Simulation summary

Compound	Functional	Remark	Log10 of the equilibrium constant at 25 °C
the aqueous equilibrium [As(OH)3] + Cl⁻ + H⁺ ⇌ [AsCl(OH)2] + H2O	ωB97M-V/SMD//B3LYP-D4 with 12 explicit outer waters plus a DLPNO-CCSD(T) correction found without them	not checked against measurements, and ωB97M-V/SMD's mean absolute error on binding constants is 1.8 log units; a structure keeps a stray imaginary mode	-1.3